1. strontium magnesium silicide SrMgSi₄ (P6/mmm): PBEsol resistivity from phonons at 300 K (in the basal plane) 16.59 μΩ cm, resistivity from phonons at 300 K (along c) 42.79 μΩ cm, electron-phonon coupling constant λ 0.840, electrons' mean free path at 300 K 5.452 nm
2. Ag5Cu (P-3m1): r2SCAN resistivity from phonons at 300 K (in the basal plane) 2.912 μΩ cm, resistivity from phonons at 300 K (along c) 3.194 μΩ cm, electron-phonon coupling constant λ 0.233, electrons' mean free path at 300 K 30.28 nm
3. zirconium niobium selenide ZrNbSe₄ (I4̄m2), -0.5% [001] uniaxial strain: PBEsol resistivity from phonons at 300 K (in the basal plane) 127.5 μΩ cm, resistivity from phonons at 300 K (along c) 221.8 μΩ cm, electron-phonon coupling constant λ 0.976, electrons' mean free path at 300 K 1.901 nm
4. Ti₃SiN₂ (P6₃/mmc), at the lattice parameters of Ti₃GeN₂: PBEsol resistivity from phonons at 300 K (in the basal plane) 43.35 μΩ cm, resistivity from phonons at 300 K (along c) 56.40 μΩ cm, electron-phonon coupling constant λ 0.474, electrons' mean free path at 300 K 3.840 nm
5. intermetallic LaAgPdIn (R3m): r2SCAN (remark: doubtful) resistivity from phonons at 300 K (in the basal plane) 63.12 μΩ cm, resistivity from phonons at 300 K (along c) 320.4 μΩ cm, electron-phonon coupling constant λ 3.004, electrons' mean free path at 300 K 2.217 nm
6. Ta2Nb3C2N3 (P-6m2), on the lattice of Ta2Mo3C2N3: PBEsol resistivity from phonons at 300 K (in the basal plane) 16.74 μΩ cm, resistivity from phonons at 300 K (along c) 108.0 μΩ cm, electron-phonon coupling constant λ 0.344, electrons' mean free path at 300 K 6.644 nm
7. intermetallic RuPt (P6̄m2): r2SCAN resistivity from phonons at 300 K (in the basal plane) 23.70 μΩ cm, resistivity from phonons at 300 K (along c) 21.30 μΩ cm, electron-phonon coupling constant λ 0.776, electrons' mean free path at 300 K 2.720 nm
8. yttrium scandium indium oxide Y₂ScInO (P4/mmm): r2SCAN resistivity from phonons at 300 K (in the basal plane) 60.02 μΩ cm, resistivity from phonons at 300 K (along c) 59.90 μΩ cm, electron-phonon coupling constant λ 0.932, electrons' mean free path at 300 K 2.951 nm
9. titanium tungsten indium carbide TiWInC (P6̄m2): r2SCAN resistivity from phonons at 300 K (in the basal plane) 39.27 μΩ cm, resistivity from phonons at 300 K (along c) 66.46 μΩ cm, electron-phonon coupling constant λ 0.453, electrons' mean free path at 300 K 3.913 nm
10. intermetallic MoAgPt (I4mm), at the lattice parameters of MoRhPt: PBEsol resistivity from phonons at 300 K (in the basal plane) 10.59 μΩ cm, resistivity from phonons at 300 K (along c) 14.02 μΩ cm, electron-phonon coupling constant λ 0.323, electrons' mean free path at 300 K 9.916 nm
11. zirconium vanadium silicide ZrVSi (P4/nmm): r2SCAN resistivity from phonons at 300 K (in the basal plane) 14.64 μΩ cm, resistivity from phonons at 300 K (along c) 33.75 μΩ cm, electron-phonon coupling constant λ 0.210, electrons' mean free path at 300 K 9.549 nm
12. intermetallic Sc₃Ru₂Au (P4/mmm): PBEsol (remark: doubtful) resistivity from phonons at 300 K (in the basal plane) 9.285 μΩ cm